Simulation summary

compound, space group, case, theory, remark, result, experimental value
Cs2ScCoBr6, "P-3m1, trigonal", "V_Br× center, supercell size: 30 atoms, reference: pure elements", AM05, doubtful: it includes the strain energy of another functional's geometry, defect formation energy 3.40 eV, -
YPo, Fm-3m, "(001) surface, 15.6 Å film", HSE, -, calculated band gap 0.00 eV, -
ordered Cd0.25Hg0.25Zn0.5S, "I-4, tetragonal", -, r²SCAN, -, volume 22.3 Å³ per atom, -
In2AlSb3, P1, "Mg substituting for Al, 1 in 6", HSE, -, substitution energy -0.62 eV, -
ZrPtSe2Te2, "P-3m1, trigonal", "V_Pt× center, supercell size: 24 atoms, reference: pure elements", PET-OMat-S (machine-learned potential), doubtful: it includes the strain energy of another functional's geometry, defect formation energy 2.50 eV, -
Hf4C2SiGe, P-6m2, "(11-20) surface, 4.9 Å film", HSE, doubtful: it includes the strain energy of another functional's geometry, surface energy 2.39 J/m², -
BeHgGeSe4, I-4, "In substituting for Ge, 1 in 5", r²SCAN, -, lattice constant a 5.725 Å; lattice constant c 10.51 Å; mean distance from the doped site to its 4 nearest neighbours 2.585 Å; change in volume per atom 1.312 %, -
MoNiSi(100) slab, "Pnma, orthorhombic", thickness t = 8.9 Å, HSE, -, work function 4.82 eV, -
Au3GaSn, "P21/m, monoclinic", -, r²SCAN, -, lattice constant a 5.517 Å; lattice constant b 4.180 Å; lattice constant c 8.814 Å; density 12.78 g/cm³; mean distance to the nearest neighbour 2.668 Å; β of the conventional cell 94.72 °, -
Nb2BAs, "P63/mmc, hexagonal", -, GGA-PBEsol, without LO-TO splitting, top optical phonon 622 cm⁻¹, -
ordered In0.375Ga0.125Al0.5N, "P3m1, trigonal", "Li_i× center, 48-site supercell", GGA-PBEsol, doubtful, net spin moment of the cell 0.113 μB; largest spin moment on one atom 0.007 μB, -
Tl2MnCl2Br4(101) slab, "I4/mmm, tetragonal", thickness t = 17.1 Å, r²SCAN, -, electron affinity 6.09 eV, -
Ti2InN, -, "thin (11-20)-oriented layer, ≈9-Å-thick layer with the outermost In substituted by Sc, indices in the ordered crystal's lattice basis", GGA-PBEsol, -, mean distance to the nearest neighbour 2.223 Å; height between the outermost atoms 7.950 Å; distance from a replaced site to the nearest atom of the rest of the film 2.993 Å, -
GeO2, C2/m, -, HSE, -, calculated band gap 4.34 eV, "GeO2 (rutile, P42/mnm): optical gap 5.35 eV (direct-allowed transition)"
perovskite LaZrNO2, -, "N_i× center, supercell size: 40 atoms, reference: pure elements", GGA-PBEsol, -, defect formation energy 1.17 eV, -
Mg2Ga10B3N3P12, "Cm, monoclinic", distant dopant pair, GGA-PBEsol, doubtful, net spin moment of the cell 0.365 μB; largest spin moment on one atom 0.031 μB, -
TaAs, P63/mmc, "(10-10) surface, 11.6 Å film", r2SCAN+D3(BJ)-ATM, -, surface energy 1.83 J/m², -
monoclinic ZrO2, -, "Sb_Zr center, 1 out of 16", GGA-PBEsol, -, substitution energy 7.43 eV, -
Cd3Hg2ZnTe6, "Pm, monoclinic", "Cd_Te× center (site 1 of 6), supercell size: 24 atoms, reference: pure elements", PET-OMAD-S (machine-learned potential), -, defect formation energy 2.05 eV, -
RhCu5(110) slab, "P4/mmm, tetragonal", thickness t = 3.7 Å, HSE, -, calculated band gap 0.00 eV, -
NiSi, "P4/mmm, tetragonal", -, DFT-LDA, -, density of states within about 0.2 eV of the Fermi level 0.442 states/eV per atom; mean Fermi velocity 4.586 10⁵ m/s, -
ScAg2InO4(11-20) slab, "P-3m1, trigonal", thickness t = 8.1 Å, HSE, -, electron affinity 3.45 eV, -
LiLa2FeO6, "R-3, rhombohedral", "Ga_Fe center, 1 out of 4", r²SCAN, not the ground state, net spin moment of the cell 7 μB; largest spin moment on one atom 2.483 μB, -
MgHgS2, R-3m, "(11-20) surface, 3.9 Å film", WC, -, ionization potential 5.98 eV, -
Au5Sn2Sb2, C2/m, "neutral Sn vacancy, 27-atom cell", r²SCAN, -, density of states within about 0.4 eV of the Fermi level 0.371 states/eV per atom, -
Ti3Zn2Ga, Cmmm, "(100) surface, 7.9 Å film", DFT-LDA, -, density of states within about 0.2 eV of the Fermi level 1.171 states/eV per atom, -
PdS(101) slab, "P42/mmc, tetragonal", thickness t = 9.1 Å, r2SCAN+rVV10, -, ionization potential 5.69 eV, -
Zr4C3Si, "P63/mmc, hexagonal", "H_i× center, 64-site supercell", GGA-PBEsol, doubtful, density of states within about 0.4 eV of the Fermi level 0.217 states/eV per atom, -
Y3Ru3Ga8, "C2/m, monoclinic", "Cu_Ru center (4-fold site), 1 out of 6", r²SCAN, -, density of states within about 0.4 eV of the Fermi level 0.479 states/eV per atom, -
Ba3SbO6, "R-3, rhombohedral", -, r2SCAN+SOC, -, density of states within about 0.4 eV of the Fermi level 0.803 states/eV per atom, -
Ca2CdI6, "C2/m, monoclinic", "two-dimensional structure, 2 monolayers", DFT-LDA, -, calculated band gap 2.53 eV, -
Ta7Ni6(10-11) slab, "R-3m, rhombohedral", thickness t = 4.2 Å, GGA-PBEsol, -, calculated band gap 0.00 eV, -